compound	symmetry	system	functional	result
Pd3 Ti1	P6_3/mmc	neutral palladium-site vacancy	r²SCAN with the RPA's correction	RPA-corrected palladium vacancy formation energy 2.34 eV
Al1 F7 Se1	P-1	-	rev-vdW-DF2	total magnetic moment per atom 0.00 μB/atom
Rb2MgSnSe4	I-42m	-	r²SCAN+rVV10	compression modulus 25 GPa
Rb3Ca2Br7	I4/mmm	-	r²SCAN+rVV10	compression modulus 20 GPa
Mn3 O8 Pb2	R-3m	-	r²SCAN+U+rVV10	volume per atom 13.4 Å3/atom
ordered WTe0.5Se1.5	P-6m2	-	r²SCAN+rVV10	formation energy from the elements -0.45 eV atom⁻¹
Li1 Na1 O1	P6_3/mmc	-	r2SCAN meta-GGA	shear modulus 46 GPa; elastic modulus (E) 111 GPa
Be3 Te4 Zn1	I-42m	-	HSE06 hybrid DFT	theoretical lowest direct bandgap 2.73 eV; theoretical E_g (with SOC) 2.42 eV